| formula | symmetry | functional | bulk modulus B [GPa] |
|---|---|---|---|
| Mo5P3S2 | P-6m2 | PBE | 211 |
| Au3Ho | P63/mmc | PBE | 106 |
| Cu2ZnTiSe4 | I-4 | r2SCAN+rVV10 | 73 |
| Er3Pd4Sn4 | Immm | PBE | 97 |